First-principles data

## yttrium bismuth oxide (YBiO4) (No. 15)
vdW-DF-C09 results
remark: doubtful: it includes the strain energy of another functional's geometry
formation energy per atom: -2.20 eV per atom

## La8Al2Sb2Se3S (C2/m)
PBEsol results
formation energy per atom: -1.33 eV per atom

## 1T-palladium diselenide, atomically thin sheet, 1 monolayer
rVV10 results
formation energy per atom: -0.10 eV per atom

## Fe4Pt3CuNi (Cm)
PBEsol results
formation energy per atom: -0.11 eV per atom

## magnesium yttrium nitride (MgY3N) (No. 167)
HSE06 results
remark: doubtful: it includes the strain energy of another functional's geometry
formation energy per atom: -0.80 eV per atom

## Zn2CdSSe2 (No. 119)
PBEsol results
formation energy per atom: -0.66 eV per atom

## intermetallic SnAu2InBi (No. 156)
r2SCAN results
formation energy per atom: -0.03 eV per atom

## cadmium indium oxide (Cd3In2O6) (No. 160)
optB86b-vdW results
remark: doubtful: it includes the strain energy of another functional's geometry
formation energy per atom: -1.37 eV per atom

## Ca3Cu7MgZn (R3m)
N12 results
formation energy per atom: -0.06 eV per atom

## La8As5S3 (No. 166)
PBEsol results
formation energy per atom: -1.83 eV per atom

## ordered InSe0.5S0.5 (No. 31)
r2SCAN+D4 results
remark: doubtful: it relaxed to a cell whose proportions differ from the given one's by over 8%
formation energy per atom: -0.70 eV per atom

## ordered GaSe0.25S0.75 (No. 8)
rVV10 results
formation energy per atom: -0.70 eV per atom

## NiAl8MoTiTa (No. 156)
LAK results
remark: doubtful: it includes the strain energy of another functional's geometry
formation energy per atom: -0.33 eV per atom

## intermetallic La2NiSn4 (No. 38)
HSE06 results
remark: doubtful: it includes the strain energy of another functional's geometry
formation energy per atom: -0.75 eV per atom

## indium bismuth selenide (InBi2Se4) (No. 55)
HSE06 results
remark: doubtful: it includes the strain energy of another functional's geometry
formation energy per atom: -0.33 eV per atom

## ordered YSc3Sb1.5As2.5 (No. 44)
TM results
remark: doubtful: it includes the strain energy of another functional's geometry
formation energy per atom: -1.24 eV per atom